We ran mBJ on Li₂TaNbO₆ in Fm3̄m (external pressure of 2.5 GPa) (remark: doubtful) and found that its electron effective mass is 0.53 m_e. When CsLi₃S₂ in P3̄m1 ((0001) plane strained biaxially by -2%) is calculated with PBE, the electron effective mass is 0.44 m_e. When La₃AgGeS₇ in P6₃ ((0001) plane strained biaxially by +2%) is calculated with r2SCAN, the electron effective mass is 1.12 m_e. When MgZn₃O₄ in Amm2 (under uniaxial strain of +2% in the [100] direction, other dimensions fixed) is calculated with PBE, the electron effective mass is 0.21 m_e. We ran r2SCAN on InAlP₂ in R3m (ε_[112̄0] = -1.2%, uniaxial) and found that its electron effective mass is 0.36 m_e. We ran PBE on SnSi₆C₇ in R3m (ε_[112̄0] = +1.5%, uniaxial) and found that its electron effective mass is 0.40 m_e. We ran PBE on a sheet of ZnCdP2S6 (-1% biaxial strain in its plane) and found that its electron effective mass is 0.26 m_e. When Ga4AlP5 in Cm (+2% biaxial strain in the (001) plane, other dimensions held) is calculated with PBE (remark: doubtful), the electron effective mass is 0.21 m_e. When γ-trisilicon tetranitride is calculated with LDA, the electron effective mass is 0.38 m_e. Experiment gives Si3N4 (amorphous) an electron mass of 0.5 m_e (film, approximate value). When SiC in P3m1 (at 3 GPa) is calculated with GFN1-xTB (tight binding), the electron effective mass is 0.60 m_e. In the lab, SiC (α, wurtzite, P63mc) at ambient pressure shows an electron mass of 0.6 m_e. We ran r2SCAN on Sc₃InN₄ in P2₁/m (ε_[100] = -0.75%, uniaxial) and found that its electron effective mass is 0.47 m_e. We ran PBEsol on CuAu-I AlInAs₂ (+2.4% biaxial strain parallel to (001), zero out-of-plane strain) and found that its electron effective mass is 0.03 m_e. When Ca₃SnI₈ in P3m1 ((0001) plane strained biaxially by -1%) is calculated with LDA, the electron effective mass is 0.36 m_e. We ran WC on wurtzite AlP in P63mc (-3.6% biaxial strain in the (11-20) plane) and found that its electron effective mass is 0.33 m_e. When NaBS2 in P21/c (+1.5% biaxial strain in the (001) plane) is calculated with PBEsol (remark: doubtful), the electron effective mass is 1.04 m_e. We ran revPBE on CuInPI in I2₁2₁2₁ (shear strain of +1.5% between the [010] and [001] directions) (remark: doubtful: the differences between the cells may be largely numerical noise or rounding) and found that its electron effective mass is 0.07 m_e. We ran PBE on Sn2Ge2SeTe3 in Cm (-0.75% uniaxial strain along [001]) (remark: doubtful: the gap is so narrow that the bands may be inverted) and found that its electron effective mass is 0.22 m_e. We ran PBEsol on LiSbO₂ in C2/c and found that its electron effective mass is 0.59 m_e. We ran vdW-DF2 on Li₂CdZnF₆ in R3 ((112̄0) plane strained biaxially by -1.5%) and found that its electron effective mass is 0.52 m_e. We ran PBEsol on Ba₂ZrSnO₆ in Fm3̄m (shear strain of +2.4% between the [001] and [110] directions) (remark: doubtful) and found that its electron effective mass is 0.46 m_e. When GeBi₃SbS₇ in P3m1 is calculated with r2SCAN+rVV10, the electron effective mass is 0.24 m_e. We ran PBEsol on moganite (SiO2) in C2/c (+2% uniaxial strain along [001]) and found that its electron effective mass is 0.51 m_e. As measured, SiO2 (amorphous) has an electron mass of 0.5 m_e (film, tunnelling effective mass, thermally grown thin oxide, Fowler-Nordheim tunnelling). We ran PBE on La₂Y₂Sc₂O₉ in P3m1 and found that its electron effective mass is 1.62 m_e. We ran SCAN on manganese monoxide (MnO) in R3̄m (ε_[112̄0] = +1%, uniaxial) and found that its electron effective mass is 0.33 m_e.